Simulation summary

WC gives the (0001) surface of ordered Si0.5Ge0.5 in R-3m, No. 166 (H-passivated thin film, t = 12.8 Å) an ionization potential of 4.51 eV.

DFT-PBEsol gives the (001) surface of pyrite-type OsSe2 (8.9 Å thick) an ionization potential of 4.81 eV.